## InMg$_{5}$ (space group P$\bar{6}$2m), +0.75% uniaxial strain parallel to [0001]
PBE results
E$_{strain}$: 0.259 meV per atom
stress along the uniaxial loading direction (positive for tension): 0.263 GPa

## zinc-blende Si$_{0.5}$Ge$_{0.5}$, under biaxial strain of -0.8% in the (110) plane
MS2 results
E$_{strain}$: 1.943 meV per atom
mean in-plane normal stress in the tension-positive convention: -1.664 GPa

## Ni$_{2}$Pt$_{5}$CoFe$_{2}$ (space group P4mm), under biaxial strain of +0.5% in the (100) plane
PET-OMat-S (machine-learned potential) results
E$_{strain}$: 0.804 meV per atom
mean in-plane normal stress in the tension-positive convention: 1.862 GPa

## face-centered cubic Cu, under biaxial strain of +3% in the (110) plane
GFN1-xTB (tight binding) results
E$_{strain}$: 6.330 meV per atom
mean in-plane normal stress in the tension-positive convention: 2.680 GPa

## GaIn$_{6}$P$_{5}$As$_{2}$ (space group I4mm), biaxially strained by +2.4% in the (001) plane, cell otherwise fixed
r2SCAN results
E$_{strain}$: 13.32 meV per atom
mean in-plane normal stress in the tension-positive convention: 3.938 GPa

## Y$_{3}$Si$_{6}$N$_{11}$ (space group P4bm), under biaxial strain of -1.5% in the (001) plane
MACE-MPA-0+D3(BJ) (machine-learned potential) results
E$_{strain}$: 6.195 meV per atom
mean in-plane normal stress in the tension-positive convention: -5.750 GPa

## GeSi$_{2}$O$_{6}$ (space group C222), +2% uniaxial strain parallel to [100]
PET-OMat-S+D3(BJ) (machine-learned potential) results
E$_{strain}$: 2.113 meV per atom
stress along the uniaxial loading direction (positive for tension): 2.351 GPa

## Ni$_{5}$Pt$_{2}$Fe$_{3}$ (space group C2/m), biaxially strained by +4.5% in the (001) plane, cell otherwise fixed
PET-OMat-S (machine-learned potential) results
E$_{strain}$: 27.28 meV per atom
mean in-plane normal stress in the tension-positive convention: 9.139 GPa

## alpha-TeO2 (space group P41212), +3% biaxial strain in the (100) plane
PET-OMAD-S (machine-learned potential) results
E$_{strain}$: 6.587 meV per atom
mean in-plane normal stress in the tension-positive convention: 2.335 GPa

## alpha-FeSO$_{4}$ (space group Cmcm), uniaxially strained by +2.4% along [100], zero transverse strain
MACE-MPA-0 (machine-learned potential) results
E$_{strain}$: 3.025 meV per atom
stress along the uniaxial loading direction (positive for tension): 3.233 GPa

## ordered In$_{0.75}$Ga$_{0.25}$Se (space group P3m1), under biaxial strain of +1% in the (0001) plane
PBE+D3(BJ) results
E$_{strain}$: 1.324 meV per atom
mean in-plane normal stress in the tension-positive convention: 0.775 GPa

## TiNa$_{4}$P$_{2}$O$_{9}$ (space group Cmme), sheared by +2.25% between the [010] and [100] axes
PBEsol results
E$_{strain}$: 0.151 meV per atom
shear stress τ: 0.268 GPa

## 4H-SiC, +2% uniaxial strain parallel to [11$\bar{2}$0]
MACE-MPA-0 (machine-learned potential) results
E$_{strain}$: 5.312 meV per atom
stress along the uniaxial loading direction (positive for tension): 8.034 GPa

## Ga$_{4}$CdMgO$_{8}$ (space group F$\bar{4}$3m), biaxially strained by +2% in the (001) plane, cell otherwise fixed
LDA results
E$_{strain}$: 10.09 meV per atom
mean in-plane normal stress in the tension-positive convention: 7.143 GPa

## PtHfS$_{4}$ (space group P2/m), biaxially strained by +1.5% in the (100) plane, cell otherwise fixed
PBE+D3(BJ) results
E$_{strain}$: 4.035 meV per atom
mean in-plane normal stress in the tension-positive convention: 2.324 GPa

## rock-salt PbSe, biaxially strained by +1.6% in the (001) plane, cell otherwise fixed
GFN1-xTB (tight binding) results
E$_{strain}$: 11.52 meV per atom
mean in-plane normal stress in the tension-positive convention: 4.256 GPa

## ordered Ga$_{0.5}$Al$_{0.5}$P (space group P$\bar{4}$m2), under biaxial strain of -1% in the (001) plane
revPBE results
E$_{strain}$: 1.783 meV per atom
mean in-plane normal stress in the tension-positive convention: -1.309 GPa

## ZrTaSe4, sheet, +1.6% biaxial strain in its plane
PET-OMat-S (machine-learned potential) results
E$_{strain}$: 5.081 meV per atom
mean normal membrane stress (tension positive): 1.299 N/m

## AlIn$_{2}$As$_{3}$ (space group I$\bar{4}$m2), under biaxial strain of -1.2% in the (110) plane
PET-OMat-S (machine-learned potential) results
E$_{strain}$: 2.097 meV per atom
mean in-plane normal stress in the tension-positive convention: -1.001 GPa

## CoCl2, sheet, +2.4% biaxial strain in its plane
MACE-MPA-0 (machine-learned potential) results
E$_{strain}$: 7.055 meV per atom
mean normal membrane stress (tension positive): 1.269 N/m

## ordered Sn$_{0.5}$Si$_{0.5}$O$_{2}$ (space group Cmmm), biaxially strained by +1.5% in the (001) plane, cell otherwise fixed
PBEsol+D3(BJ) results
E$_{strain}$: 7.037 meV per atom
mean in-plane normal stress in the tension-positive convention: 7.180 GPa

## Al2NP (space group P3m1), +2% biaxial strain in the (0001) plane, other dimensions held
LDA results
E$_{strain}$: 9.652 meV per atom
mean in-plane normal stress in the tension-positive convention: 5.058 GPa

## NbTaLi$_{2}$O$_{6}$ (space group R$\bar{3}$), under biaxial strain of +2.4% in the (0001) plane
LDA results
E$_{strain}$: 9.140 meV per atom
mean in-plane normal stress in the tension-positive convention: 5.843 GPa

## ordered NbAs$_{0.5}$P$_{1.5}$ (space group Cm), -0.75% uniaxial strain parallel to [001]
MACE-MPA-0 (machine-learned potential) results
E$_{strain}$: 0.577 meV per atom
stress along the uniaxial loading direction (positive for tension): -1.463 GPa

## wurtzite BeTe, under biaxial strain of +1.5% in the (0001) plane
vdW-DF-cx results
E$_{strain}$: 7.114 meV per atom
mean in-plane normal stress in the tension-positive convention: 3.233 GPa

## Si$_{7}$Ge$_{4}$Sn$_{3}$ (space group Cm), under biaxial strain of +2.4% in the (010) plane
GFN1-xTB (tight binding) results
E$_{strain}$: 11.62 meV per atom
mean in-plane normal stress in the tension-positive convention: 3.111 GPa

## TlAgI$_{2}$ (space group I4/mcm), under biaxial strain of -1% in the (001) plane
PBEsol results
E$_{strain}$: 0.721 meV per atom
mean in-plane normal stress in the tension-positive convention: -0.358 GPa

## Ni$_{5}$Pd$_{3}$ (space group P2/m), sheared by +0.75% between the [100] and [010] axes
MEAM (force field) results
E$_{strain}$: 0.177 meV per atom
shear stress τ: 0.598 GPa

## ordered Sn$_{0.25}$Si$_{0.75}$C (space group P3m1), under biaxial strain of +1.5% in the (0001) plane
LDA results
E$_{strain}$: 7.683 meV per atom
mean in-plane normal stress in the tension-positive convention: 7.193 GPa

## Ge9Si (space group I-4m2), +1.12% shear strain between [001] and [110]
LDA results
E$_{strain}$: 0.561 meV per atom
shear stress τ: 0.730 GPa

## Pt$_{3}$TiSi$_{4}$ (space group Pm), under biaxial strain of -1.5% in the (001) plane
PBEsol results
E$_{strain}$: 5.462 meV per atom
mean in-plane normal stress in the tension-positive convention: -3.911 GPa

## Ta3S2 (space group Aem2), -3% biaxial strain in the (100) plane
PBE results
E$_{strain}$: 28.40 meV per atom
mean in-plane normal stress in the tension-positive convention: -8.771 GPa